First-principles data

MS0 gives a neutral W vacancy in WMo5Al2 [P-4m2] (32-atom cell, from the pure elements) (remark: doubtful: it includes the strain energy of another functional's geometry) an E$_f$ of 3.5 eV. r²SCAN+SOC predicts that the (10-11) surface of Sr2P [R-3m] (11.2 Å film) has a work function of 2.2 eV. hybrid DFT (HSE06) predicts that Al$_2$GaCu$_8$ [P$\bar{1}$] has an average DOS within approximately ±0.4 eV of the Fermi level of 0.212 states/eV per atom. DFT-PBEsol gives a (10$\bar{1}$0)-oriented In$_5$PtY$_3$ surface [P$\bar{6}$2m] (19.2 Å slab) a work function of 3.7 eV. rev-vdW-DF2 predicts that Hf substituting for Ta in Ti2TaSi6 [C222] (1 in 4) has an average DOS within approximately ±0.4 eV of the Fermi level of 0.341 states/eV per atom. DFT (r2SCAN) gives a (110)-oriented La$_2$NSeF surface [C2/m] (11.4 Å slab) a surface energy of 0.9 J m-2. N12 gives a (100)-oriented MoTa$_2$ surface [C2/m] (16.0 Å slab) (remark: doubtful: it includes the strain energy of another functional's geometry) a surface energy of 3.3 J m-2. PET-OMAD-S (machine-learned potential) gives a neutral Au-on-Mg antisite (site 2 of 2) in Mg2Au [Pnma] (24-atom cell, Au-rich) an E$_f$ of -0.8 eV. OFR2 predicts that HfZrCN [P3m1] has an average DOS within approximately ±0.4 eV of the Fermi level of 0.254 states/eV per atom. DFT (r2SCAN) gives a (11$\bar{2}$0)-oriented Ga$_2$Pd$_4$LaCa surface [P$\bar{6}$m2] (8.7 Å slab) a mean distance to the closest neighbouring atom of 2.649 Å, a geometric slab thickness excluding atomic radii of 6.850 Å and a minimum distance between any two atoms of 2.537 Å. TASK gives a (110)-oriented CuMgP surface [F$\bar{4}$3m] (10.2 Å slab) a valence band maximum below the vacuum level of 3.5 eV. hybrid DFT (HSE06) predicts that a (001) slab of trinickel phosphide (Ni$_3$P) [Cmcm] (13.1 Å slab) (remark: doubtful: it includes the strain energy of another functional's geometry) has a surface energy of 2.0 J m-2.